First-principles data

PBEsol run on orthorhombic K2SICl3Br2 (Fmm2) finished: conduction-band effective mass = 0.38 m_0
PBEsol run on trigonal ordered Mg0.125Cd0.25Zn0.625Se (P3m1) finished: conduction-band effective mass = 0.09 m_0
r2SCAN run on hexagonal CuAgBi (P6_3mc) finished: crystal density = 9.947 g/cm3, avg. NN distance r_NN = 2.686 Å, lattice parameter a = 4.361 Å, unit-cell parameter c = 7.711 Å, Ag-site bond length averaged over the 3 nearest neighbours = 2.656 Å
Stillinger-Weber (force field) run on Cd2HgSeS2 (Imm2) finished: highest zone-center phonon frequency of the computed cell = 371.9 cm⁻¹
HSE12+SOC run on tetragonal BaCu2InS4 (I-42m) finished: density of states within about 0.2 eV of the Fermi energy = 0.337 states/eV per atom
SevenNet-0 (machine-learned potential) run on CsLi2Sb (Amm2) (remark: without LO-TO splitting) finished: highest-frequency Γ mode without LO–TO splitting = 438 cm⁻¹
LDA run on tetragonal CaY2Ag2Au (I4mm) finished: mean atomic volume = 22.1 Å³/atom
r2SCAN run on AgAlSTe (I212121) finished: conduction-band effective mass = 0.22 m_0